We ran r2SCAN+rVV10 with HSE06 band edges on Te on Se's site in Cd4Te3Se [R3m] (in the growth that favours it most) (remark: Its formation energy is below zero at every Fermi level, so either the crystal takes up this defect in bulk, or a competing phase that would limit it isn't listed) and found that its defect formation energy at mid-gap is -0.11 eV.